First-principles data

Crystal	System	Functional	Remark	Result
Ca-Zr co-doped h-BN-like GaN (25% Ca, 25% Zr of cation sites), constrained to be planar	relaxed lattice parameters and positions (zero stress), one Ga24Ca12Zr12N48 SQS, no configurational averaging	LDA	not checked against measurements	unit-cell parameter a 3.579 Å; c 4.628 Å
cubic O3Y2	Cl_i center, at the global minimum of its migration energy profile	r²SCAN	a rival form or path lies close; not checked against measurements	relaxation volume ΔV_rel of the -1 charge state, Fermi energy at the valence band edge 18.4 Å3; relaxation volume in charge state -1 with the Fermi level at the conduction band minimum 14.1 Å3
clean Mo(110)	inhibitor layer of ethanethiol (bound by EtSH → C2H5S* + ½ H2), 1.54 nm² of surface per supercell	r2SCAN+rVV10	this method missed its lab check on layers' densities and losses	coverage-dependent reaction energy per added molecule (5.2 to 5.9 molecules per nm²) -2.02 eV; coverage-dependent reaction energy per added molecule (5.9 to 6.5 molecules per nm²) -0.84 eV
gas-phase fragmentation of the Hf(GeH3)Cl3⁻ anion to Cl⁻ and neutral Hf(GeH3)Cl2	-	ωB97M-V//ωB97X-D3(BJ)	not checked against measurements	E_diss at 0 K 3.25 eV
barium-doped Hf0.25Zr0.75O2 in the polar Pca2_1 phase, Ba on 6.25% of cation sites with compensating V_O on 3.12% of O sites	relaxed lattice parameters and positions (zero stress), one Zr23Hf7Ba2O62 SQS, no configurational averaging	r²SCAN	not checked against measurements	unit-cell parameter a 5.323 Å; unit-cell dimension along the b axis 5.060 Å; c 5.151 Å
Σ5 (110)/(7-10)[001] asymmetric tilt grain boundary in fcc Al	-	LAK + Landauer transport	the same calculation in r2SCAN missed its lab check	area-specific resistance 0.459 fΩ m²; R̄ (incident from (110) grain) 36.7 %; R̄ (incident from (7-10) grain) 41.0 %; G/A (Landauer) 0.8465 ×10¹⁵ S/m²
aqueous Ti–N bond cleavage by H2O2 (O–O bond intact) in the Ti(OH)3-NHTi(OH)3 cluster model of an oxidized titanium nitride surface	plus 3 explicit H2O, etchant conc. 1 M, route beginning with attachment of the incoming group to the metal	r2SCAN-D4/SMD//B3LYP-D4	this method missed its lab check; in ωB97M-V/SMD it lies below a neighboring minimum, so is no barrier from that side; includes the metal's uptake of water; the metal may hold too few waters; forms with a further bridge, which can be much lower, were left out	relative Gibbs energy of TS3 at 25 °C (Ti-O bond formation and H transfer, separated reactants = 0) -52.4 kJ mol⁻¹
the gas-phase addition MoO2(acac)2 + H2 → Mo(acac)2(OH)2	acac: acetylacetonate	ωB97M-V//ωB97X-D3(BJ) (ωB97X-V for some structures)	not checked against measurements	enthalpy change from reactants to products at 298 K -63.5 kJ mol⁻¹; ΔG_rxn (100 °C, 1 bar) -26.2 kJ mol⁻¹; ΔG_rxn (200 °C, 1 bar) -15.9 kJ mol⁻¹; ΔG_rxn (300 °C, 1 bar) -5.6 kJ mol⁻¹; ΔG_rxn (400 °C, 1 bar) 4.6 kJ mol⁻¹